Calculations on niobium pentoxide (C2/m) with DD-RSH-CAM (remark: doubtful: a label or description may not fit the structure that was computed) yield a calculated maximum gap around the Fermi energy of 5.695 eV and a calculated HOMO-LUMO energy gap ΔE_HL of 5.695 eV. Measurements on Nb2O5 (phase not stated) find a band gap of 3.4 eV (approximate).
With DD-PBE0, we obtain for a Zr substitutional on Pt in PtSn3S3Se5 (P3m1) (1 out of 4) a calculated maximum gap around the Fermi energy of 1.090 eV and a calculated HOMO-LUMO energy gap ΔE_HL of 1.090 eV.
With HISS, we obtain for a nanosheet of rhodium(III) bromide a calculated maximum gap around the Fermi energy of 3.642 eV and a calculated HOMO-LUMO energy gap ΔE_HL of 3.642 eV.
Calculations on a Ga substitutional on Si (site 2 of 3) in silica (C2/m) (1 out of 12) with HSE06 yield a calculated maximum gap around the Fermi energy of 6.566 eV, a calculated HOMO-LUMO energy gap ΔE_HL of 0.428 eV, a total spin magnetic moment of the cell of 1 μB and a largest local magnetic moment (spin contribution) of 0.283 μB. Experiment gives undoped SiO2 (amorphous, fused silica) a band gap of 8.9 eV.
Calculations on MnIn2TeO8 (Cmmm) with revM11 yield a calculated maximum gap around the Fermi energy of 7.415 eV, a calculated HOMO-LUMO energy gap ΔE_HL of 7.415 eV and a largest local magnetic moment (spin contribution) of 3.066 μB.
Calculations on neutral Li at an interstitial site in AlGa3P2As2 (Pm) (32-atom supercell) with r2SCAN+D4 yield a calculated maximum gap around the Fermi energy of 1.684 eV and a calculated HOMO-LUMO energy gap ΔE_HL of 0.000 eV.
Calculations on a neutral Al vacancy (site 2 of 3) in InGaAl3P5 (P1) (40-atom cell) with mBJ yield a calculated maximum gap around the Fermi energy of 1.217 eV and a calculated HOMO-LUMO energy gap ΔE_HL of 0.678 eV.
With PBEsol, we obtain for a F substitutional on O (site 4 of 4) in monazite-type calcium selenate (1 out of 16) a calculated maximum gap around the Fermi energy of 2.553 eV and a calculated HOMO-LUMO energy gap ΔE_HL of 0.532 eV.